First-principles data

At the DFT-HSE06 level, an interstitial Zr atom (Zr_i) in c-elemental silicon (charge +2, spin 1, about C3v symmetry, nucleus: Si with 4 Si at 2.35 Å, 6.12 Å from the atom with the most spin, mean of 6 alike) (remark: the isotropic part lacks core polarization) shows an isotropic ²⁹Si hyperfine parameter A_iso of -3.82 MHz and an anisotropic ²⁹Si hyperfine constant b (A∥ = a + 2b) of -0.38 MHz.
At the DFT-HSE06 level, Mg on Si's site next to a vacancy of Si in 4H-SiC [P63mc] (4H polytype, charge +1, spin 3/2, on the quasi-cubic site of Si and the quasi-cubic site of Si, about C1 symmetry, nucleus: Si with 4 C at 1.83 to 1.90 Å, 1.83 Å from the atom with the most spin) (remark: a state with opposed spins is lower; the ground state is unsure; the isotropic part lacks core polarization) shows an isotropic ²⁹Si hyperfine parameter A_iso of 11.1 MHz and an anisotropic ²⁹Si hyperfine constant b (A∥ = a + 2b) of 0.23 MHz.